DFT results

- Ti4CuAg (P4/mmm): BEEF-vdW cell volume per atom 16.5 Å³/atom
- Sr2SeF2 (I4/mmm): r²SCAN+SOC cell volume per atom 20.6 Å³/atom
- Mg2Cd3Se5 (I-4m2), +0.5% biaxial strain in the (001) plane: PET-OMat-S+D3(BJ) (machine-learned potential) cell volume per atom 27.6 Å³/atom
- Ta3Tl (P4/mmm), 4.5 GPa: vdW-DF3-opt1 cell volume per atom 18.3 Å³/atom
- Zn3CdGa2P2N8 (P1): SG4 cell volume per atom 11.0 Å³/atom
- Ti2Rh2Co3Ni (Fmmm): HISS cell volume per atom 11.9 Å³/atom
- CaLa2Ni2 (P2/m): HSEsol cell volume per atom 26.0 Å³/atom
- Rh2PdSi2 (P4/mbm): PBEsol cell volume per atom 13.2 Å³/atom
- Li2InAlS2Se2 (P1): r²SCAN cell volume per atom 22.9 Å³/atom
- HfSeTe (P-3m1): optB88-vdW cell volume per atom 28.5 Å³/atom
- Sr4CdHgAs4 (Cm): HSE06 cell volume per atom 29.0 Å³/atom
- BeCdGe2As4 (I-4): PET-OMAD-S (machine-learned potential) cell volume per atom 22.2 Å³/atom
- Ca2Ga4Se5S3 (P1): PET-MAD-S 1.6 (machine-learned potential) cell volume per atom 24.2 Å³/atom
- PNO2F6 (C2/m): HSE06+D3(BJ) cell volume per atom 12.4 Å³/atom
- InB3P3Sb (R3m): PET-OMAD-S (machine-learned potential) cell volume per atom 16.0 Å³/atom
- ZrNiCuAl (F-43m): rev-vdW-DF2 cell volume per atom 14.5 Å³/atom